{"compound": "1T-Sc₂CCl₂", "space_group": "P3̄m1, #164", "system": "temperature: 600, doping: 21", "method": "scattering in proportion to the density of states in r²SCAN with spin-orbit coupling", "Seebeck coefficient at 600 K and an electron concentration of 10²¹ cm⁻³ with a scattering rate proportional to the density of states [μV/K]": -88, "Seebeck coefficient α with DOS-proportional scattering at a p-type doping level of 10²¹ cm⁻³ and 600 K [μV/K]": 117}
{"compound": "Li2MgH4", "space_group": "Fd-3m", "system": "temperature: 600, bands: hse06, doping: 21", "method": "Boltzmann transport with scattering in proportion to the density of states (r²SCAN's bands fitted to HSE06's, with spin-orbit coupling)", "Seebeck coefficient at 600 K and an electron concentration of 10²¹ cm⁻³ with a scattering rate proportional to the density of states [μV/K]": -95, "Seebeck coefficient α with DOS-proportional scattering at a p-type doping level of 10²¹ cm⁻³ and 600 K [μV/K]": 230}
{"compound": "PbPtCl6", "space_group": "R-3m", "method": "scattering in proportion to the density of states in r²SCAN with spin-orbit coupling", "Seebeck coefficient at 600 K and an electron concentration of 10²¹ cm⁻³ with a scattering rate proportional to the density of states [μV/K]": -71, "Seebeck coefficient α with DOS-proportional scattering at a p-type doping level of 10²¹ cm⁻³ and 600 K [μV/K]": 207}
{"compound": "cubic thallium vanadium sulfide", "space_group": "I4̄3m, #217", "system": "temperature: 600, doping: 21", "method": "scattering in proportion to the density of states in r²SCAN with spin-orbit coupling", "Seebeck coefficient at 600 K and an electron concentration of 10²¹ cm⁻³ with a scattering rate proportional to the density of states [μV/K]": -178, "Seebeck coefficient α with DOS-proportional scattering at a p-type doping level of 10²¹ cm⁻³ and 600 K [μV/K]": 175}